DFT results

Si2H6* → 2 SiH3* on Si-precovered Ru(0001) (11.8 Si/nm²), slab cell with a surface area of 1.02 nm² / RPBE//rev-vdW-DF2 (remark: not checked against measurements; the surface itself rearranges; the layer rearranges into a lower form than its reference; the layer has a lower arrangement that the search missed) / reaction energy (each species adsorbed separately): -1.58 eV